DFT results

DD-PBE0 on HSE06 geometries run on rutile SnO2, pair made of the O vacancy and a Ga substitutional on Sn (V_O–Ga_Sn), charge +2, spin 1/2, about Cs symmetry, nucleus: Sn with 6 O at 2.04 to 2.08 Å, 4.7 Å from the atom with the most spin (remark: the isotropic part lacks core polarization) finished: isotropic ¹¹⁹Sn hyperfine coupling constant A_iso = 10.8 MHz, ¹¹⁹Sn dipolar hyperfine coupling T (A∥ = a_iso + 2T) = 0.32 MHz
RPBE//r²SCAN+rVV10 run on bare Rh(111) following chlorine adsorption, 8.0 × 10¹⁴ cm⁻² Cl added, reaction HCl(g) → Cl(surface) + 1/2 H2(g), cell area 0.75 nm² (remark: r2SCAN+rVV10 missed its lab check; r2SCAN+rVV10's magnetism here may be an artefact) finished: mean energy change of the reaction on going from zero to this coverage = -0.30 eV
RPBE run on P in place of Mo at the MoSi2(110) (tetragonal) / TaN(0001) (WC-type, N-terminated) coincidence interface, one solute per 0.71 nm² of interface, lattice-matched at 4:9 surface cells with a 0.1° twist, mismatch strain of 2.8% and 2.5% taken up by TaN (remark: not checked against measurements; an idealized interface, with no sites tried inside the TaN; the solute relaxes over 1 Å off that site) finished: min E_seg vs. substitutional solute in bulk MoSi2 (E_seg < 0: segregation favored) = -4.82 eV
HSE06 hybrid DFT run on monoclinic ZrO2 (P21/c, monoclinic), C substitutional on O (C_O), 3-fold Zr-coordinated O site, mean distance 2.09 Å, total magnetic moment 1 μB for q = +5 and 0 μB for q = +4, metastable configuration for q = +5 (remark: it has rearranged away from the named sites; one charge is never the lowest (negative U)) finished: (+5/+4) transition level above the valence band = 1.43 eV, (+5/+4) transition level below the conduction band = 3.86 eV
r2SCAN meta-GGA run on layered hexagonal phase of ZnO with scandium on 12.5% of the cation sites and a compensating cation-vacancy concentration of 6.25% of those sites, constrained to stay flat, no applied stress, one SQS realization with cell contents Zn39Sc6O48 finished: lattice constant a = 3.434 Å, c-axis lattice parameter = 4.509 Å
HSE06 on r²SCAN geometries run on a-InGaZnO (In:Ga:Zn = 2:1:1), O atom (neighbours Ga at 1.90 Å (which has 4 O), In at 2.11 Å (5 O), In at 2.21 Å (6 O), Zn at 2.25 Å (5 O); 3.72 Å from the defect) at an O vacancy (charge 0; the missing O was bonded to 2 In, 1 Ga and 1 Zn; nearest metals Ga at 2.2 Å, Zn at 2.2 Å, In at 2.3 Å, In at 2.6 Å and In at 3.0 Å) (remark: such values missed their lab check; a learned potential made the glass; includes a lasting rearrangement of the glass) finished: C_Q(¹⁷O) = 3.13 MHz, asymmetry parameter η of the electric field gradient tensor = 0.76
RPBE on r²SCAN geometries run on RhSi (Pnma, orthorhombic), interstitial Li (Li_i) diffusion, b is the shortest and c the longest lattice vector (remark: not checked against measurements) finished: Em along [010] = 1.14 eV, migration energy in the (100) plane = 1.25 eV, Em (3D) = 1.90 eV, dissolution energy of Li at the rate-limiting saddle point (reference: bulk lithium) = 2.11 eV
r2SCAN meta-GGA run on beta-Si3N4 (P63/m, hexagonal), pair made of a Hf substitutional on Si and a C substitutional on Si (Hf_Si–C_Si), in the q = -2 charge state finished: Si Bader charge (one atom, 3.7 Å from the defect center) = 3.07 e, N Bader charge (one atom, 3.9 Å from the defect center) = -2.29 e, N Bader charge (one atom, 4.1 Å from the defect center) = -2.30 e
rev-vdW-DF2 run on reaction Ni(cyclo[CCHCHCHCH])(Cp)* → Ni(Cp)* + cyclo[CCHCHCHCH]* on Ni/Si-terminated NiSi(010) (axes b < a < c) (remark: this method puts whole depositions too far uphill; an adsorbate's ring lies on the surface, and has nearly left its metal) finished: reaction energy E_rxn, non-interacting separate adsorbates = -0.53 eV
rev-vdW-DF2 run on otherwise H-covered Si(110), band of the symmetric Ge-H stretch of GeH3 bonded to Si (mixed with the symmetric Ge-H stretch of GeH3 bonded to Ge; one mode per cell) at the reacting site after the step Ge2H6(g) → GeH3* + GeH3* (at two bonded surface atoms (bare Si and bare Ge)), 1.3 nm² cell (remark: the product may have lower forms) finished: harmonic vibrational wavenumber ν̃ = 2029 cm⁻¹
rev-vdW-DF2 run on Ru(CH3NC(CH3)NCH2)(Me-amd)(CO)2 adsorbed on Al/Ru-terminated RuAl(110), Me-amd: N,N'-dimethylacetamidinate (remark: this method missed its lab check) finished: energy of formation from Ru(s), CH4(g), NH3(g), H2O(g) and H2(g) = 8.74 eV
r²SCAN+rVV10 run on α-cristobalite SiO2(101) slab bearing 4.9 single silanols (≡Si-OH) per square nanometer of surface, band of the Si-O stretch of OH bonded to Si (mixed with the motion of the slab's own bonds; one mode per cell) at the reacting site before the step O-HfCl3* + H → O-HfCl2* + HCl (earlier: HfCl4 binds at O-H and loses Cl as HCl), simulation cell of 1.6 nm² (remark: not checked against measurements) finished: integrated IR absorption intensity per cell, polarised along the surface normal = 23 km/mol